Computed values

According to r2SCAN+U, CsCrV2O7 in P2/c has a volume magnetization μ0M of 0.24 T.
At the r2SCAN level, Ag5Au5Zn2 in C2/m (remark: metallic, and in good metals electrons carry most of the heat) shows a bulk/shear modulus ratio of 4.98, a longitudinal sound velocity vL of 3.36 km s⁻¹, a transverse speed of sound of 1.34 km s⁻¹, a mean sound speed of 1.52 km s⁻¹, a Debye temperature θD of 176 K and a minimum phonon thermal conductivity of 0.51 W m-1 K-1.
At the r2SCAN level, SbO(PO4) in Fddd shows a me* along b of 0.47 mₑ, an electron effective mass along the a axis of 0.49 mₑ and an electron mass parallel to the c-axis of 0.50 mₑ.
At the r2SCAN level, Sc2Co17C2 in C2/m shows a volume magnetization μ0M of 1.38 T and a spin polarization P at the Fermi energy of -53 %.
At the r2SCAN+rVV10 level, C24H18Cl2N2PdS2 in P-1 shows a N 2p orbital occupancy per atom of 3.7, a centre of gravity of the occupied N 2p states with respect to the top of the valence band of -6.72 eV, a H 1s orbital occupancy per atom of 0.7, a centre of gravity of the occupied H 1s states with respect to the top of the valence band of -6.61 eV, a Pd 4d orbital occupancy per atom of 9.0 and a centre of gravity of the occupied Pd 4d states with respect to the top of the valence band of -2.37 eV.
At the HSE06 level, monoclinic K2SnBr6 shows a calculated energy gap of 2.82 eV.
At the r2SCAN shifted to the HSE06 gap level, Na2MgS2 in Ibam shows a long-wavelength index of refraction of 1.91, a high-frequency dielectric constant ε∞ of 3.64, an index of refraction at 589 nm of 1.97, a birefringence Δn at long wavelengths of 0.055, a birefringence Δn at 589 nm of 0.065 and an Abbe value of 20.
According to r2SCAN, LaCuGaAl in R3m has an EFG asymmetry parameter η at the Ga site of 0.00, a magnitude of CQ(Ga) of 1.12 MHz, a maximum gallium nuclear quadrupole resonance (NQR) frequency of 0.558 MHz, an electric field gradient (EFG) Vzz at aluminum nuclei of -0.13 ×10²¹ V/m², an EFG asymmetry parameter η at the Al site of 0.00 and a magnitude of CQ(Al) of 0.474 MHz.
According to r2SCAN+rVV10, Ag2PbMgCl6 in R3 has a centre of gravity of the occupied Cl 3p states with respect to the top of the valence band of -2.83 eV.
At the r2SCAN level, NaIO3 in Pnma shows a me* along b of 0.83 mₑ, an electron effective mass along the a axis of 1.6 mₑ and an electron mass parallel to the c-axis of 2.5 mₑ.
According to r2SCAN, MgMnAu4Al2 in R-3m has an electric field gradient (EFG) Vzz at magnesium nuclei of 0.12 ×10²¹ V/m², an EFG asymmetry parameter η at the Mg site of 0.00, a magnitude of CQ(Mg) of 0.586 MHz, a maximum magnesium nuclear quadrupole resonance (NQR) frequency of 0.176 MHz, an electric field gradient (EFG) Vzz at aluminum nuclei of 0.09 ×10²¹ V/m² and an EFG asymmetry parameter η at the Al site of 0.00.
At the r2SCAN+U+rVV10 level, KMnInBr4 in P2_1/m shows an electron band mass of 0.97 mₑ.
At the r2SCAN level, YPtGe2 in Immm shows an Y 4d orbital occupancy per atom of 2.1, an yttrium 4d band centre (filled states only, Fermi level at zero) of -3.04 eV, a Pt 5d orbital occupancy per atom of 8.9, a platinum 5d band centre (filled states only, Fermi level at zero) of -4.44 eV, a Ge 4s orbital occupancy per atom of 1.4 and a germanium 4s band centre (filled states only, Fermi level at zero) of -9.27 eV.
At the r2SCAN+rVV10 level, AgPd2Te4 in Fd-3m shows a wavelength of the reflectance dip of 610 nm and a dip reflectivity R_dip of 49 %.
According to r2SCAN, Cu5Au6Al in P2/m has a CIELAB lightness of 85, an a* value of 2, a yellowness (b*) of 13 and a chroma (C*ab) of 14.
At the r2SCAN level, Na2CeUS4 in P2/m shows a magnetic moment at the Ce site of 1.05 μ_B and a magnetic moment at the U site of 2.55 μ_B.
Measurements on MnSeO4 (α, NiSO4 type, Cmcm) find a density of 4.175 g/cm³ (X-ray density). According to r2SCAN+U, MnSeO4 in Pmn2_1 has a formation energy relative to the convex hull of 82 meV atom⁻¹ and a theoretical density of 4.32 g/cm3.
According to r2SCAN, Ba3Sr6In in P2_1/m has a closest Sr–In contact distance of 3.45 Å, a closest Ba–Sr contact distance of 3.96 Å and a Ba–Ba nearest-neighbor distance of 4.05 Å.
At the HSE06 level, LiInNb3Cl9 in P-1 shows a calculated minimum vertical gap between the valence and conduction bands of 1.44 eV and a calculated band-gap energy (incl. SOC) of 1.38 eV.
At the r2SCAN level, Ca2Pd3AuIn2 in P3m1 shows a worst-axis resistivity scaling figure of merit ρ0 × λ of 19.8 ×10⁻¹⁶ Ω m².
According to r2SCAN, Zn3Al2 in P21/m has a bulk modulus K of 89 GPa.
At the r2SCAN level, eta2-CuAl in C2/m shows an ε″ (interband, 0.5 eV) of 35, an ε″ (interband, 0.75 eV) of 23, an ε″ (interband, 1 eV) of 17, an ε″ (interband, 1.25 eV) of 15, an ε″ (interband, 1.5 eV) of 16 and an ε″ (interband, 2 eV) of 19.
At the r2SCAN level, Li2CeScSe4 in P2/m shows a net magnetic moment μ of 0.12 μB per atom.
According to r2SCAN+rVV10, K3PuSe4 in P2/c has a heat of formation of -1.40 eV/atom.
At the r2SCAN+U+rVV10 level, KCaFeCl5 in C2/c shows an electron DOS effective mass of 22 mₑ, an effective density of states at the conduction band edge at 300 K of 2.6e+21 per cm³, a separation between the lowest conduction band and the next one of the same spin of 0.00 eV, a mh* of 29 mₑ, a DOS effective mass m*_DOS (holes) of 11 mₑ and a valence-band effective DOS at 300 K of 8.6e+20 per cm³.
According to r2SCAN+rVV10, Li4SmTm3Te8 in R-3m has an in-plane (ab) electron effective mass of 0.38 mₑ and an electron mass parallel to the c-axis of 0.54 mₑ.
According to r2SCAN, SbP2O7 in P2_1 has an effective hole mass 2° away from the [10−1] direction of 1.4 mₑ, a b-axis hole mass mh,b of 1.6 mₑ and an effective hole mass 23° away from the [101] direction of 21 mₑ.
At the r2SCAN level, eta-Ti3N2 in R-3m shows a DOS(EF) of 0.35 per eV per atom.
According to GW (G₀W₀@r2SCAN), FeB2O4 in P-1 has a calculated energy gap of 3.10 eV.
According to r2SCAN, Ca2Cu2Zn3 in C2/m has a C11 of 77.7 GPa, a C12 of 40.0 GPa, a C13 of 27.2 GPa, a C22 of 102 GPa, a C23 of 66.1 GPa and a C33 of 103 GPa.
According to r2SCAN, MgZr5N6 in C2/m has a mean atoms-in-molecules (AIM) basin volume for Mg of 4.7 Å^3, a mean atoms-in-molecules (AIM) basin volume for Zr of 11.3 Å^3 and a mean atoms-in-molecules (AIM) basin volume for N of 13.4 Å^3.
According to r2SCAN, Rb2OsF6 in P-3m1 has a heat of formation of -2.53 eV/atom.